According to r2SCAN+rVV10, monoclinic CrTe4Zr (space group P2/m) has a density of states at the Fermi level of 0.38 per eV per atom.

At the r2SCAN level, Sc2Hf5Zr4 (space group C2/m) shows a width of the hyperbolic frequency range of 0.00 eV and an average interband dielectric loss factor ε″ over the 800–2500 nm band of 39.

According to r2SCAN, monoclinic GePZn (space group C2/m) has a mean Zn Bader volume of 15.4 Å³, a mean Ge Bader volume of 21.0 Å³ and a mean P Bader volume of 22.1 Å³.

According to r2SCAN+U+rVV10, trigonal Cl9Mn2SnTl3 (space group P-3m1) has a closest Mn–Cl contact distance of 2.46 angstrom, a closest Sn–Cl contact distance of 2.75 angstrom and a closest Tl–Cl contact distance of 3.35 angstrom.

According to r2SCAN, LiGdCl4 (space group I41/a) has an elastic constant C16 of 5.1 GPa.

According to r2SCAN, tetragonal Cu2HfS4Zn (space group I-42m) has an electron DOS effective mass of 2.0 m_0, a conduction band effective density of states N_c at room temperature of 7e+19 cm^-3, an energy of the next conduction band above the lowest one of 0.28 eV, a hole effective mass of 3.2 m_0, a hole DOS effective mass of 8.4 m_0 and a N_V (300 K) of 6.1e+20 cm^-3.

According to r2SCAN, tetragonal Mg4Zr3 (space group I4/mmm) has a wavelength at the reflectance minimum of 480 nm and a reflectance at the local minimum of the reflection spectrum of 54 %.

At the r2SCAN level, Sc3TiAl4 (space group P4/mmm) shows a calculated band gap E_g of 0.0 eV.

At the r2SCAN+U level, monoclinic Ba4O12ScU3 (space group C2/m) shows a magnetization of 0.18 T.

According to r2SCAN, monoclinic Ir2Y2Zn3 (space group C2/m) has a L* (CIELAB colour) of 78, an a* value of 2, a colour coordinate b* of 5 and a metric chroma C*_ab of 6.

At the r2SCAN level, Hf3Ru3SiP2 (space group P-62m) (remark: metallic, and in good metals electrons carry most of the heat) shows a bulk/shear modulus ratio of 2.00, a compressional wave velocity of 5.80 km/s, a speed of sound (transverse waves) of 3.17 km/s, an average speed of sound of 3.54 km/s, a T_Debye of 427 K and an amorphous limit of the lattice thermal conductivity of 1.1 W m⁻¹ K⁻¹.

At the r2SCAN level, Cs3MnH6 (space group Fm-3m) shows a m(Mn) of 3.00 μB.